Computed values

| compound | space group | system | functional | remark | result | experiment |
|---|---|---|---|---|---|---|
| NiCu4 | - | slab cut parallel to the (001) plane, approx. thickness: 11 Å, orientation: {311} (parent cubic basis), substitution: Ag for outermost Cu | WC | - | E_vac − E_F 4.3 eV | - |
| (110) GaP surface | - | 7.8 Å thick | PBEsol+SOC | - | CBM depth below vacuum 4.2 eV | electron affinity 3.45 eV (single crystal, (110) face, cleaved surface, approximate preliminary value, photoemission) |
| rhombohedral WSeTe | R3m, no. 160 | 2D form, layer count 1 | B3LYP | doubtful | CBM depth below vacuum 2.6 eV | - |
| (0001) α-Ga2O3 surface | - | 9.0 Å thick | PBE0@PBE | - | ionization potential (IP) 8.6 eV | - |
| monoclinic AgInNI | C2, no. 5 | - | GGA-PBE | - | average volume per atom 25 Å³ per atom | - |
| Ru | - | (0001) film, about 11 Å thick, with Mo for the outermost Ru | optB88-vdW | - | density of states within about 0.2 eV of the Fermi energy 1.134 states/eV per atom | - |
| rhombohedral ordered SnS1.75Se0.25 | R3m, no. 160 | neutral S_Sn (next to 5 S and 1 Se), cell size N_atoms = 24 | GGA-PBEsol | - | average outward movement of the atoms coordinating the defect site -0.095 Å; largest displacement magnitude among host-lattice atoms 0.169 Å | - |
| (101) tetragonal TiH2 surface | - | 7.6 Å thick | GGA-PBE | - | density of states within about 0.2 eV of the Fermi energy 0.571 states/eV per atom | - |
| K2Zn6O7 | P42/mnm | (100) surface, 10.8 Å film | PBE0@PBE | - | ionization potential (IP) 6.8 eV | - |
| (10-10) trigonal PdCo2 surface | P-3m1, no. 164 | 4.6 Å thick | GGA-PBE | - | magnetic moment 1.3 μ_B/atom | - |
| BaPd2As2 | P4/mmm | - | r²SCAN | - | density of states within about 0.4 eV of the Fermi energy 0.483 states/eV per atom | - |
| SnSi3 | P3m1 | neutral Si vacancy (next to 4 Si), 36-atom cell, Si-rich | r²SCAN | doubtful | ΔE_f 1.2 eV | - |
| monoclinic HfZrGeSiO8 | Pm, no. 6 | - | PBE0@PBE | - | calculated band gap 5.2 eV | - |
| scheelite-type AgReO4 | - | neutral Cu_i, cell size N_atoms = 24 | r²SCAN | - | calculated largest E_g near the Fermi energy 1.515 eV; calculated occupied-unoccupied gap 0.000 eV | - |
| Mo | Im-3m | (001) surface, 9.4 Å film | GGA-PBEsol | - | E_surf 3.5 J/m^2 | Mo (Im-3m): mean surface energy 1.96 J/m² (at melting point) |
| (001) baddeleyite-type HfO2 surface | - | 10.5 Å thick | r²SCAN | - | CBM depth below vacuum 2.8 eV | HfO2 (phase not stated): electron affinity 2.7 eV |
| (10-10) trigonal In2AlP3 surface | P-3m1, no. 164 | 9.8 Å thick | GGA-PBEsol | - | E_vac − E_F 4.5 eV | - |
| orthorhombic IrWO5 | Amm2, no. 38 | - | r²SCAN | - | a-axis length 3.760 Å; unit-cell edge length b 3.922 Å; unit-cell edge length c 12.34 Å | - |
| alpha-cristobalite SiO2 | P4_12_12, no. 92 | neutral O_i, cell size N_atoms = 24 | HSE06@PBE | - | calculated largest E_g near the Fermi energy 6.901 eV; calculated occupied-unoccupied gap 6.901 eV | undoped SiO2 (quartz, P3121): band gap 9.0 eV (approximate) |
| AlP | - | (110) film, about 10 Å thick, with Sb for the outermost P | GGA-PBEsol | - | E_vac − E_F 4.4 eV | - |
| rhombohedral Cs2H6SnO6 | R-3, no. 148 | - | LDA | - | hole effective mass (harmonic mean over directions) 2.918 m₀ | - |
| DyMn2Si2 | I4/mmm | (100) surface, 3.9 Å film | GGA-PBEsol | - | average nearest-neighbor distance 2.448 Å; vertical distance between the film's topmost and bottommost nuclei 2.396 Å; minimum atomic pair distance r_min 2.335 Å | - |
| monoclinic LaScBr4Cl2 | Pm, no. 6 | - | HSE | - | calculated band gap 3.5 eV | - |
| (11-20) trigonal ordered InP0.5Sb0.5 surface | P3m1, no. 156 | 8.7 Å thick | RPBE | - | CBM depth below vacuum 3.5 eV | - |